Calculated properties

r2SCANh run on Si6SnGe5 (space group #157) (remark: doubtful: it includes the strain energy of another functional's geometry) finished: energy of mixing ΔE_mix (reference states: SiSn and SiGe, both in space group P63mc) = 14.69 meV per atom
PBEsol run on Si6Sn5Ge (space group #157) finished: energy of mixing ΔE_mix (reference states: SiSn and SiGe, both in space group P63mc) = 8.710 meV per atom